Calculated properties

* Ti(N(CH3)2)2Cl2 + AlCl3 → Ti(N(CH3)2)2Cl + AlCl4 (all species adsorbed on Al3Ti(110), Al termination): rev-vdW-DF2 (remark: further bonds break past the saddle) Ti–Cl distance in the transition state, breaking bond 3.02 Å, TS Cl···Al distance (bond formation) 2.70 Å, imaginary frequency of the transition state (magnitude, rigid slab) 86 cm^-1, q_ads(TS), net Bader charge -2.59 e, zero-point energy correction to the forward activation energy -0.05 eV
* Ti(HCl)NCl2* → TiNCl2* + HCl* on N/Ti-terminated TiN(100): rev-vdW-DF2 (remark: freeing the products takes more than this barrier; a reactant or product has no intact minimum) Ti–Cl distance in the transition state, breaking bond 3.75 Å, imaginary frequency of the transition state (magnitude, rigid slab) 42 cm^-1, q_ads(TS), net Bader charge -0.84 e, zero-point energy correction to the forward activation energy 0.00 eV